First-principles data

Calculations on a Zn atom (bonded to 4 O; 3.81 Å from the defect) at an O vacancy holding one H (charge -1; as H on metal; the missing O was bonded to 2 In and 2 Zn; nearest metals Zn at 1.9 Å, In at 2.1 Å, In at 2.1 Å, Zn at 2.5 Å and In at 3.2 Å) in a-In–Ga–Zn–O with cation ratio In:Ga:Zn = 5:1:6 with HSE06 on r2SCAN geometries (remark: such values missed their lab check; a learned potential made the glass; it may ionize in a larger cell; metals trap two of the electrons, and in HSE06 such forms are almost never as stable as charge +1; the sign means little, as η is near 1) yield a ⁶⁷Zn NQCC (C_Q) of -23.2 MHz.

With LAK on r2SCAN geometries, we obtain for a Zn atom (bonded to 4 O at 1.91 to 2.07 Å) in a-In–Ga–Zn–O with cation ratio In:Ga:Zn = 2:1:2 (quenched structure 1, no defects) (remark: such values missed their lab check; a learned potential made the glass) a ⁶⁷Zn NQCC (C_Q) of 21.4 MHz.

With LAK on r2SCAN geometries, we obtain for a Zn atom (bonded to 4 O; 3.73 Å from the defect) at an O vacancy holding one H (charge +1; as H on metal; the missing O was bonded to 2 In and 1 Zn; nearest metals In at 2.1 Å, Zn at 2.5 Å, In at 2.6 Å, Zn at 2.9 Å and Zn at 3.7 Å) in amorphous InGaZnO4 of low density (4.75 g/cm³) (remark: such values missed their lab check; a learned potential made the glass; the sign means little, as η is near 1) a ⁶⁷Zn NQCC (C_Q) of -15.9 MHz.

With LAK on r2SCAN geometries, we obtain for a Zn atom (bonded to 3 O; to 4 O without the defect; 2.01 Å from the defect) at an O vacancy (charge 0; the missing O was bonded to 1 Ga and 3 Zn; nearest metals Zn at 1.4 Å, Zn at 1.6 Å, Zn at 2.0 Å, Ga at 2.5 Å and Zn at 2.9 Å) in a-In–Ga–Zn–O with cation ratio In:Ga:Zn = 1:3:6 (remark: such values missed their lab check; a learned potential made the glass) a ⁶⁷Zn NQCC (C_Q) of -10.7 MHz.

Calculations on a Zn atom (bonded to 4 O at 1.91 to 2.14 Å) in a-In–Ga–Zn–O with cation ratio In:Ga:Zn = 1:1:2 (quenched structure 2, no defects) with r2SCAN (remark: such values missed their lab check; a learned potential made the glass) yield a ⁶⁷Zn NQCC (C_Q) of -19.3 MHz and an electric field gradient asymmetry parameter of 0.72.

Calculations on a Zn atom (bonded to 4 O; 3.01 Å from the defect) at interstitial H (charge +1; as a hydroxyl; nearest metals Zn at 2.5 Å, In at 2.6 Å, In at 2.6 Å, Zn at 2.6 Å and Zn at 2.9 Å) in amorphous indium zinc oxide with an atomic In:Zn ratio of 1:1 with HSE06 on r2SCAN geometries (remark: such values missed their lab check; a learned potential made the glass; includes a lasting rearrangement of the glass) yield a ⁶⁷Zn NQCC (C_Q) of 32.6 MHz.

Calculations on a Zn atom (bonded to 4 O; 3.11 Å from the defect) at interstitial H (charge -1; as H on metal; nearest metals Ga at 1.6 Å, Zn at 2.0 Å, Zn at 2.8 Å, Zn at 2.9 Å and Zn at 3.1 Å) in amorphous gallium zinc oxide with an atomic Ga:Zn ratio of 1:5 with LAK on r2SCAN geometries (remark: such values missed their lab check; a learned potential made the glass; usually not the lowest form at this charge; includes a lasting rearrangement of the glass) yield a ⁶⁷Zn NQCC (C_Q) of 31.0 MHz.

Calculations on a Zn atom (bonded to 3 O at 1.86 to 1.96 Å) in amorphous In-Ga-Zn oxide (In:Ga:Zn = 3:1:2) (defect-free, quenched sample 7) with r2SCAN (remark: such values missed their lab check; a learned potential made the glass) yield a ⁶⁷Zn NQCC (C_Q) of 47.9 MHz and an electric field gradient asymmetry parameter of 0.44.

With r2SCAN, we obtain for a Zn atom (neighbours O at 1.82, 1.84 and 2.23 Å; nearest metal Zn at 3.05 Å; 2.23 Å from the defect) at an O vacancy (charge +2; the missing O was bonded to 1 Ga and 3 Zn; nearest metals Ga at 2.1 Å, Zn at 2.2 Å, Zn at 2.4 Å, Zn at 3.1 Å and Zn at 3.1 Å) in amorphous gallium zinc oxide with an atomic Ga:Zn ratio of 1:2 (remark: such values missed their lab check; a learned potential made the glass) a ⁶⁷Zn NQCC (C_Q) of -50.8 MHz and an electric field gradient asymmetry parameter of 0.64.

With LAK on r2SCAN geometries, we obtain for a Zn atom (bonded to 3 O; to 4 O without the defect; 2.43 Å from the defect) at an O vacancy (charge +2; the missing O was bonded to 4 Zn; nearest metals Zn at 2.4 Å, Zn at 2.5 Å, Zn at 2.5 Å, Zn at 2.6 Å and Zn at 2.8 Å) in amorphous indium zinc oxide with an atomic In:Zn ratio of 1:3 (remark: such values missed their lab check; a learned potential made the glass) a ⁶⁷Zn NQCC (C_Q) of 59.0 MHz.

Calculations on a Zn atom (bonded to 4 O; 2.56 Å from the defect) at interstitial H (charge +1; as a hydroxyl; nearest metals Zn at 2.6 Å, In at 2.6 Å, In at 2.6 Å, Zn at 3.0 Å and Ga at 3.0 Å) in a-In–Ga–Zn–O with cation ratio In:Ga:Zn = 2:1:1 with HSE06 on r2SCAN geometries (remark: such values missed their lab check; a learned potential made the glass; the sign means little, as η is near 1) yield a ⁶⁷Zn NQCC (C_Q) of 30.9 MHz.

With r2SCAN, we obtain for a Zn atom (bonded to 5 O; 2.42 Å from the defect) at interstitial H (charge -1; as a hydroxyl; nearest metals Zn at 2.4 Å, In at 2.7 Å, Ga at 2.7 Å, Zn at 2.7 Å and In at 2.8 Å) in a-In–Ga–Zn–O with cation ratio In:Ga:Zn = 1:3:2 (remark: such values missed their lab check; a learned potential made the glass; metals trap two of the electrons, and in HSE06 such forms are almost never as stable as charge +1; includes a lasting rearrangement of the glass) a ⁶⁷Zn NQCC (C_Q) of 18.5 MHz and an electric field gradient asymmetry parameter of 0.34.

With r2SCAN, we obtain for a Zn atom (bonded to 4 O; 3.13 Å from the defect) at interstitial H (charge -1; as H on metal; nearest metals Zn at 1.6 Å, Zn at 2.0 Å, Zn at 2.5 Å, Zn at 2.7 Å and Zn at 3.1 Å) in a-In–Ga–Zn–O with cation ratio In:Ga:Zn = 1:1:4 (remark: such values missed their lab check; a learned potential made the glass; usually not the lowest form at this charge) a ⁶⁷Zn NQCC (C_Q) of -17.8 MHz and an electric field gradient asymmetry parameter of 0.68.

Calculations on a Zn atom (bonded to 4 O; 3.61 Å from the defect) at an O vacancy holding one H (charge +1; as H on metal; the missing O was bonded to 3 Ga; nearest metals Ga at 1.9 Å, Ga at 2.4 Å, Ga at 2.6 Å, Ga at 3.0 Å and Zn at 3.3 Å) in amorphous gallium zinc oxide with an atomic Ga:Zn ratio of 2:1 with LAK on r2SCAN geometries (remark: such values missed their lab check; a learned potential made the glass; includes a lasting rearrangement of the glass) yield a ⁶⁷Zn NQCC (C_Q) of -34.2 MHz.

Calculations on a Zn atom (bonded to 4 O at 1.94 to 2.03 Å) (the lower in coupling of 2 such) in amorphous indium zinc oxide with an atomic In:Zn ratio of 1:2 (quenched structure 2, no defects) with LAK on r2SCAN geometries (remark: such values missed their lab check; a learned potential made the glass) yield a ⁶⁷Zn NQCC (C_Q) of -13.0 MHz.